- Al₅As₂Sb₃ in I4̄m2, #119, (1 0 0) surface, 8.5 Å thick film: MACE-MPA-0 (machine-learned potential) surface energy σ 0.53 J/m²
- indium gallium aluminum arsenide In₂GaAl₂As₅ in Cm, #8, (0 1 0) surface, 6.2 Å thick film: MACE-MPA-0 (machine-learned potential) surface energy σ 0.54 J/m²
- WC-type tantalum(III) nitride, (112̄0) surface, 5.9 Å thick film: DFT-PBEsol surface energy σ 3.38 J/m²
- HfGa2-type TiAl₂, (0 0 1) surface, 6.1 Å thick film: EAM (force field) surface energy σ 1.08 J/m²